B2H6 adsorbed on α-cristobalite SiO2(101) with 2.4 OSiMe3 and 2.4 OH per nm², coverage 0.61 per nm², intact | rev-vdW-DF2//r2SCAN+rVV10 (remark: not checked against measurements; one of several forms of this termination) | adsorption energy (negative if bound) -0.30 eV
CF2 adsorbed on an amorphous HfO2 surface carrying 6.7 F per nm², adsorbed without dissociation, 0.84/nm² | r2SCAN+rVV10 (remark: not checked against measurements; one small patch, and a learned potential made the glass; the surface is metastable, as it has a lower form; at best metastable, as a reacted form is lower in r2SCAN+rVV10; a bond of the surface opens) | adsorption energy (negative if bound) -1.46 eV
TiCp2Me2 adsorbed on hydroxylated α-Al2O3(0001), with 15.3 bridging OH per nm², coverage 0.73 per nm², intact | RPBE-D3//r2SCAN+rVV10 (remark: not checked against measurements) | adsorption energy (negative if bound) -0.89 eV
SiHCl3/Si(111):H, with each top-layer Si bonded to a single H, adsorbed without dissociation, 0.87/nm² | r2SCAN+rVV10 (remark: not checked against measurements) | adsorption energy (negative if bound) -0.25 eV